Calculated properties

YRu2Ge2 [I4/mmm], r2SCAN-relaxed structure by GGA-PBEsol → ⟨vF⟩ 5.30 ×10⁵ m/s
YPt2B [P6222], r2SCAN-relaxed structure by r²SCAN with spin–orbit coupling → ⟨vF⟩ 2.93 ×10⁵ m/s